Crystal & Symmetry & System & Functional & Remark & Applied uniaxial stress (σ > 0 for tension) [GPa] \\
\hline
TbIrSi$_{2}$ & Immm & -3% [100] uniaxial strain, lateral dimensions fixed & PBE & - & -7.164 \\
AlGaO3 & R3c & -0.5% uniaxial strain along [0001] & PBEsol & doubtful & -1.571 \\
Zn$_{5}$Ga & P-6m2 & ε_[1-100] = -3%, uniaxial & PBEsol & - & -2.457 \\
MgPd3 & Cmmm & -1.2% uniaxial strain along [001] & PBE & - & -0.939 \\
19H-SiC & P3m1 & +4.5% [0001] uniaxial strain, lateral dimensions fixed & PBEsol & - & 22.02 \\
Ca$_{2}$Cd$_{6}$SiGe & P4mm & ε_[001] = -1.6%, uniaxial & PBEsol & - & -1.190 \\
B20 CoSi & P2$_{1}$3 & ε_[110] = -1.5%, uniaxial & PBEsol & doubtful & -5.011 \\
In$_{2}$GaAlO$_{6}$ & P-6m2 & +3% [11-20] uniaxial strain, lateral dimensions fixed & LDA & - & 8.583 \\
BaIn2 & P4/nmm & -4.5% uniaxial strain along [110] & RPBE & - & -2.065 \\
Y$_{3}$Ni$_{6}$Si$_{2}$ & Im-3m & ε_[111] = +2.4%, uniaxial & PBE & doubtful & 4.055 \\
tetragonal Ru2Si3 & P-4c2 & -4.5% uniaxial strain along [001], other dimensions held & PBEsol & - & -18.49 \\
CsSnI$_{2}$Br perovskite & P4/mmm & +2% [100] uniaxial strain, lateral dimensions fixed & PBEsol & - & 0.830 \\
Sn$_{4}$GeSi$_{7}$ & Cm & ε_[010] = +2%, uniaxial & GFN1-xTB (tight binding) & - & 1.201 \\
CuGaSe$_{2}$ & P4/mmm & ε_[001] = -3%, uniaxial & PBEsol & doubtful & -6.278 \\
stannite Cu$_{2}$CdSiTe$_{4}$ & I-42m & ε_[110] = +2.4%, uniaxial & PBEsol & doubtful & 1.389 \\
α-CsSnI$_{3}$ & Pm-3m & +2.4% [111] uniaxial strain, lateral dimensions fixed & PBEsol & - & 0.535 \\
HfZrN$_{2}$F$_{2}$ & P-4m2 & +3% [110] uniaxial strain, lateral dimensions fixed & PBE & - & 12.28 \\
Co2PtPd & Cmmm & +2% uniaxial strain along [001], other dimensions held & EAM (force field) & - & 6.292 \\
Cu4OS & P-43m & -1% uniaxial strain along [111] & PBE & doubtful & 0.056 \\
CuAl$_{5}$ & P-3m1 & ε_[0001] = -4.5%, uniaxial & optB86b-vdW & - & -1.144 \\
NaLiTa$_{2}$O$_{6}$ & R3 & -4.5% [11-20] uniaxial strain, lateral dimensions fixed & PBE & - & -10.61 \\
wurtzite ZnTe & P63mc & -2% uniaxial strain along [0001] & PBEsol & doubtful & -1.897 \\
α-Si$_{3}$N$_{4}$ & - & ε_[0001] = -2.4%, uniaxial & PBE & - & -9.509 \\
Sr$_{2}$CuO$_{2}$Br$_{2}$ & I4/mmm & +2.25% [001] uniaxial strain, lateral dimensions fixed & PBE+D3(BJ) & doubtful & 0.555 \\